Computed values

Compound, Case, Method, Remark, Result
solid Fe(C5Me5)(C11H11) (C11H11 has SMILES Cc1ccc(C)[c-]2cccc12), P21/c molecular crystal with 4 formula units in the primitive unit cell, r2SCAN+rVV10//rev-vdW-DF2, the same calculation in rev-vdW-DF2 missed its lab check on differences between like compounds, static sublimation energy (no vibrations) 127.9 kJ/mol; sublimation enthalpy at 298 K (estimated as the static energy minus 2RT) 123.0 kJ/mol
solid Bi2(Et)4Te, "molecular crystal, space group P43212, 4 formula units per primitive cell", PBE0-D4//rev-vdW-DF2, the same calculation in rev-vdW-DF2 missed its lab check on differences between like compounds, static sublimation energy (no vibrations) 136.8 kJ/mol; sublimation enthalpy at 298 K 133.3 kJ/mol; D4 dispersion part of the static sublimation energy 124.9 kJ/mol
sublimation Ga2(C12H26N2O2)2(Me)2(s) → Ga2(C12H26N2O2)2(Me)2(g) (C12H26N2O2 has SMILES CN(C)CCN(CC(C)(C)[O-])CC(C)(C)[O-]), "hypothetical molecular crystal, P21/c, primitive cell containing 2 f.u., structure prototype: the Al analog", r2SCAN-D4//rev-vdW-DF2, the same calculation in rev-vdW-DF2 missed its lab check on differences between like compounds, static sublimation energy (no vibrations) 163.4 kJ/mol; sublimation enthalpy at 298 K (estimated as the static energy minus 2RT) 158.4 kJ/mol; D4 dispersion part of the static sublimation energy 110.5 kJ/mol
"solid Y(C15H26NSi)(C4H14NSi2)2 (C15H26NSi has SMILES Cc1c(C)c(C)[c-]([Si](C)(C)N2CCCC2)c1C, C4H14NSi2 has SMILES C[SiH](C)[N-][SiH](C)C)", P21/c molecular crystal with 4 formula units in the primitive unit cell, rev-vdW-DF2, this method missed its lab check on differences between like compounds; this functional's sublimation energies depend on the pseudopotentials, static sublimation energy (no vibrations) 167.8 kJ/mol; sublimation enthalpy at 298 K (estimated as the static energy minus 2RT) 162.8 kJ/mol; energy to separate the crystal into unrelaxed molecules 178.7 kJ/mol; energy change of a free molecule on relaxing from its shape in the crystal -10.9 kJ/mol
solid Pb(C9H16NS2)2 (C9H16NS2 has SMILES CCN(C(=S)[S-])C1CCCCC1), P-1 molecular crystal with 2 formula units in the primitive unit cell, PBE0-D4//rev-vdW-DF2, the same calculation in rev-vdW-DF2 missed its lab check on differences between like compounds, static sublimation energy (no vibrations) 181.9 kJ/mol; sublimation enthalpy at 298 K 179.6 kJ/mol; D4 dispersion part of the static sublimation energy 184.2 kJ/mol
solid Ti(C15H21N3Si)(NMe2)2 (C15H21N3Si has SMILES Cc1c(C)c(C)[c-]([Si](C)(C)[N-]c2ncccn2)c1C), P21/c molecular crystal with 8 formula units in the primitive unit cell, r2SCAN+rVV10//rev-vdW-DF2, the same calculation in rev-vdW-DF2 missed its lab check on differences between like compounds, static sublimation energy (no vibrations) 143.2 kJ/mol; sublimation enthalpy at 298 K (estimated as the static energy minus 2RT) 138.2 kJ/mol
solid Fe(tmeda)(C6H14N3)2 (C6H14N3 has SMILES CC[N-]N=NC(C)(C)C), "molecular crystal, space group Pna21, 4 formula units per primitive cell, an ordered model of a disordered crystal", PBE0-D4//rev-vdW-DF2, the same calculation in rev-vdW-DF2 missed its lab check on differences between like compounds, static sublimation energy (no vibrations) 106.2 kJ/mol; sublimation enthalpy at 298 K (estimated as the static energy minus 2RT) 101.2 kJ/mol; D4 dispersion part of the static sublimation energy 120.2 kJ/mol
solid Fe(C10H12O)(CO)3 (C10H12O has SMILES CC(=O)C=CC1=CCCC=C1), P21/c molecular crystal with 4 formula units in the primitive unit cell, PBE0-D4//rev-vdW-DF2, the same calculation in rev-vdW-DF2 missed its lab check on differences between like compounds, static sublimation energy (no vibrations) 102.8 kJ/mol; sublimation enthalpy at 298 K 97.2 kJ/mol; D4 dispersion part of the static sublimation energy 103.9 kJ/mol
solid Ni(C12H15N2Si)2 (C12H15N2Si has SMILES C[Si](C)(C)[N-]c1cccc2cccnc12), C2/c molecular crystal with 4 formula units in the primitive unit cell, r2SCAN+rVV10//rev-vdW-DF2, the same calculation in rev-vdW-DF2 missed its lab check on differences between like compounds, static sublimation energy (no vibrations) 165.8 kJ/mol; sublimation enthalpy at 298 K (estimated as the static energy minus 2RT) 160.8 kJ/mol
sublimation 1/2 Yb2(dme)2(C3HF6O)6(s) → YbC13F18H13O5(g) (C3HF6O has SMILES [O-]C(C(F)(F)F)C(F)(F)F), "crystalline molecular solid, P21/c, 2 formula units per primitive unit cell, crystallographic disorder removed in the model", rev-vdW-DF2, this method missed its lab check on differences between like compounds; this functional's sublimation energies depend on the pseudopotentials, static sublimation energy (no vibrations) 184.2 kJ/mol; sublimation enthalpy at 298 K (estimated as the static energy minus 2RT) 179.2 kJ/mol
sublimation Fe2(ptac)4(OEt)2(s) → Fe2(ptac)4(OEt)2(g), "molecular crystal, space group P-1, Z = 1 in the primitive cell", r2SCAN+rVV10//rev-vdW-DF2, the same calculation in rev-vdW-DF2 missed its lab check on differences between like compounds, static sublimation energy (no vibrations) 193.7 kJ/mol; sublimation enthalpy at 298 K (estimated as the static energy minus 2RT) 188.7 kJ/mol
"the sublimation 1/2 Al2(C4H11OSi)2(CH2SiMe3)4(s) → AlC12H33OSi3(g) (C4H11OSi has SMILES C[Si](C)(C)C[O-], CH2SiMe3 has SMILES C[Si](C)(C)[CH2-])", "molecular crystal, space group P-1, 2 formula units per primitive cell, hypothetical packing copied from the Ga analogue", rev-vdW-DF2, this method missed its lab check on differences between like compounds; this functional's sublimation energies depend on the pseudopotentials, static sublimation energy (no vibrations) 203.7 kJ/mol; sublimation enthalpy at 298 K 198.2 kJ/mol
solid Al(C5H15N2Si)3 (C5H15N2Si has SMILES CN(C)[N-][Si](C)(C)C), "hypothetical molecular crystal, P-1, primitive cell containing 4 f.u., structure prototype: the In analog", PBE0-D4//rev-vdW-DF2, the same calculation in rev-vdW-DF2 missed its lab check on differences between like compounds, static sublimation energy (no vibrations) 109.2 kJ/mol; sublimation enthalpy at 298 K (estimated as the static energy minus 2RT) 104.3 kJ/mol; D4 dispersion part of the static sublimation energy 128.8 kJ/mol
solid Gd(C2H12B2N)3(thf) (C2H12B2N has SMILES [BH3-][N+]([BH3-])(C)C), "molecular crystal, space group Pca21, 8 formula units per primitive cell, an ordered model of a disordered crystal", r2SCAN-D4//rev-vdW-DF2, the same calculation in rev-vdW-DF2 missed its lab check on differences between like compounds, static sublimation energy (no vibrations) 116.4 kJ/mol; sublimation enthalpy at 298 K (estimated as the static energy minus 2RT) 111.4 kJ/mol; D4 dispersion part of the static sublimation energy 78.8 kJ/mol
solid Ti(C10H24N2P)2(NMe2)2 (C10H24N2P has SMILES CN(C)P(=[N-])(C(C)(C)C)C(C)(C)C), P21/c molecular crystal with 4 formula units in the primitive unit cell, PBE0-D4//rev-vdW-DF2, the same calculation in rev-vdW-DF2 missed its lab check on differences between like compounds, static sublimation energy (no vibrations) 121.4 kJ/mol; sublimation enthalpy at 298 K (estimated as the static energy minus 2RT) 116.5 kJ/mol; D4 dispersion part of the static sublimation energy 147.4 kJ/mol
solid Ir(C9H15O2)3 (C9H15O2 has SMILES CCCCC(C(C)=O)=C(C)[O-]), "hypothetical molecular crystal, P-1, primitive cell containing 2 f.u., structure prototype: the Co analog", PBE0-D4//rev-vdW-DF2, the same calculation in rev-vdW-DF2 missed its lab check on differences between like compounds, static sublimation energy (no vibrations) 169.9 kJ/mol; sublimation enthalpy at 298 K (estimated as the static energy minus 2RT) 164.9 kJ/mol; D4 dispersion part of the static sublimation energy 210.6 kJ/mol
the sublimation 1/2 Er2(C2H12B2N)6(s) → ErB6C6H36N3(g) (C2H12B2N has SMILES [BH3-][N+]([BH3-])(C)C), "molecular crystal, space group Pna21, 4 formula units per primitive cell, an ordered model of a disordered crystal", rev-vdW-DF2, this method missed its lab check on differences between like compounds; this functional's sublimation energies depend on the pseudopotentials, static sublimation energy (no vibrations) 122.6 kJ/mol; sublimation enthalpy at 298 K (estimated as the static energy minus 2RT) 117.7 kJ/mol
solid C10H24B2N4 (SMILES CN(C)B(C#CB(N(C)C)N(C)C)N(C)C), P-1 molecular crystal with 4 formula units in the primitive unit cell, r2SCAN+rVV10//rev-vdW-DF2, the same calculation in rev-vdW-DF2 missed its lab check on differences between like compounds, static sublimation energy (no vibrations) 131.2 kJ/mol; sublimation enthalpy at 298 K (estimated as the static energy minus 2RT) 126.3 kJ/mol
solid C12H36ClN2SbSi4 (SMILES C[Si](C)(C)[N]([Sb]([Cl])[N]([Si](C)(C)C)[Si](C)(C)C)[Si](C)(C)C), P21/c molecular crystal with 4 formula units in the primitive unit cell, rev-vdW-DF2, this method missed its lab check on differences between like compounds; this functional's sublimation energies depend on the pseudopotentials, static sublimation energy (no vibrations) 125.9 kJ/mol; sublimation enthalpy at 298 K (estimated as the static energy minus 2RT) 120.9 kJ/mol; energy to separate the crystal into unrelaxed molecules 133.6 kJ/mol; energy change of a free molecule on relaxing from its shape in the crystal -7.7 kJ/mol
the sublimation 1/2 Al2(C11H23NO3)2(Me)2(s) → AlC12H26NO3(g) (C11H23NO3 has SMILES COCCN(CC(C)(C)[O-])CC(C)(C)[O-]), "molecular crystal, space group P-1, 1 formula unit per primitive cell", rev-vdW-DF2, this method missed its lab check on differences between like compounds; this functional's sublimation energies depend on the pseudopotentials, static sublimation energy (no vibrations) 188.7 kJ/mol; sublimation enthalpy at 298 K 181.8 kJ/mol
FeMn2(CO)14(cr), C2/m molecular crystal with 2 formula units in the primitive unit cell, r2SCAN+rVV10//rev-vdW-DF2, the same calculation in rev-vdW-DF2 missed its lab check on differences between like compounds, static sublimation energy (no vibrations) 122.7 kJ/mol; sublimation enthalpy at 298 K 118.0 kJ/mol
solid Hf(C6H6NO)2(OtBu)2 (C6H6NO has SMILES [O-]Cc1ccccn1), "molecular crystal, space group P21/c, 8 formula units per primitive cell, hypothetical packing copied from the Ti analogue", rev-vdW-DF2, this method missed its lab check on differences between like compounds; this functional's sublimation energies depend on the pseudopotentials, static sublimation energy (no vibrations) 155.9 kJ/mol; sublimation enthalpy at 298 K (estimated as the static energy minus 2RT) 150.9 kJ/mol; energy to separate the crystal into unrelaxed molecules 166.0 kJ/mol; energy change of a free molecule on relaxing from its shape in the crystal -10.1 kJ/mol
"solid Fe(C17H29)(C17H23) (C17H29 has SMILES CC(C)(C)c1cc(C(C)(C)C)[c-](C(C)(C)C)c1, C17H23 has SMILES CC(C)(C)c1c[c-](C(C)(C)C)c2ccccc12)", "molecular crystal, space group P21/c, 4 formula units per primitive cell", r2SCAN-D4//rev-vdW-DF2, the same calculation in rev-vdW-DF2 missed its lab check on differences between like compounds, static sublimation energy (no vibrations) 126.2 kJ/mol; sublimation enthalpy at 298 K (estimated as the static energy minus 2RT) 121.2 kJ/mol; D4 dispersion part of the static sublimation energy 97.0 kJ/mol
sublimation Cu2(C6H6F9O3P)4(O2CCF3)2(s) → Cu2(C6H6F9O3P)4(O2CCF3)2(g) (C6H6F9O3P has SMILES FC(F)(F)COP(OCC(F)(F)F)OCC(F)(F)F), "crystalline molecular solid, P21/c, 2 formula units per primitive unit cell, crystallographic disorder removed in the model", PBE0-D4//rev-vdW-DF2, the same calculation in rev-vdW-DF2 missed its lab check on differences between like compounds, static sublimation energy (no vibrations) 187.9 kJ/mol; sublimation enthalpy at 298 K 182.1 kJ/mol; D4 dispersion part of the static sublimation energy 196.5 kJ/mol